According to PET-OMat-S (machine-learned potential), monoclinic IrPtNi₆Si₈ (Pm) (biaxial ε∥ = +2.4%, (001) plane) has a strain energy of 11.04 meV atom⁻¹ and a mean biaxial stress (tension positive) of 5.528 GPa. At the DFT (r2SCAN) level, RuFeTe2Se2 (P2/m) (+1.5% biaxial strain in the (100) plane, other dimensions held) (remark: doubtful) shows a strain energy of 7.298 meV atom⁻¹ and a mean biaxial stress (tension positive) of 3.888 GPa.